DFT results

Task: estimate the HSE06 hybrid DFT result for HgPb$_{5}$Se$_{3}$Te$_{3}$ in No. 156.
Answer: formation energy -0.45 eV atom⁻¹

Q: What does HSE06 hybrid DFT give for As$_{3}$Be$_{4}$Cs in No. 123?
A: The formation energy is -0.34 eV atom⁻¹.

Q: What does r2SCAN meta-GGA give for C$_{5}$Mo$_{6}$ in No. 12?
A: The formation energy is -0.01 eV atom⁻¹.

Q: What does DFT (PBEsol) give for Co$_{4}$GaNi$_{3}$ in No. 123?
A: The formation energy is -0.06 eV atom⁻¹.

Q: What does SG4 give for Au$_{2}$Mg$_{3}$Y$_{3}$ in No. 189?
A: The formation energy is -0.48 eV atom⁻¹.

Task: estimate the r2SCAN+rVV10 result for Re$_{3}$Se$_{2}$Te$_{4}$ in No. 187.
Answer: formation energy 0.10 eV atom⁻¹

Task: estimate the DFT-LDA result for K2NiF4-type dicalcium silicate in No. 139.
Answer: formation energy -3.48 eV atom⁻¹
When Ca2SiO4 (β (larnite), P21/c) is measured, the formation enthalpy is -2255 kJ/mol (298.15 K).

Q: What does DFT (PBEsol) give for Fe$_{5}$MnPt$_{2}$ in No. 47?
A: The formation energy is -0.01 eV atom⁻¹.

Task: estimate the MS0 result for SSeV in No. 8 (ferromagnetic) (remark: doubtful: it includes the strain energy of another functional's geometry).
Answer: formation energy -0.84 eV atom⁻¹

Q: What does r2SCAN meta-GGA give for SnGe4SeTe4 in I4/mmm?
A: The formation energy is -0.07 eV atom⁻¹.

Task: estimate the PET-OMat-S (machine-learned potential) result for Ag$_{2}$Pd$_{5}$S in No. 107.
Answer: formation energy -0.08 eV atom⁻¹

Q: What does r2SCAN meta-GGA give for Ga7PAs2Sb4 in R3m?
A: The formation energy is -0.28 eV atom⁻¹.